Mg2Ti3AlS8 [R-3m] was studied in DFT (PBEsol), where its density of states within about 0.4 eV of the Fermi level equals 0.560 states/eV per atom, its spin polarisation near the Fermi level equals 23.88 % and its largest spin moment on one atom equals 0.385 μB.
Within r2SCAN meta-GGA, hexagonal SSe₃TaW [P6̄m2, no. 187] is found to have a density of states within about 0.4 eV of the Fermi level of 0.382 states/eV per atom.
Within WC, BaMg2LaCo [P4/mmm] is found to have a density of states within about 0.4 eV of the Fermi level of 0.754 states/eV per atom.
A neutral Ti vacancy (next to 12 Fe, 1 Pt and 3 Ti) in Ti3Fe8Pt [P3m1] (36-atom cell) was studied in SOGGA (remark: doubtful), where its density of states within about 0.4 eV of the Fermi level equals 1.140 states/eV per atom, its spin polarisation near the Fermi level equals -13.92 %, its net spin moment of the cell equals 41.12 μB and its largest spin moment on one atom equals 2.077 μB.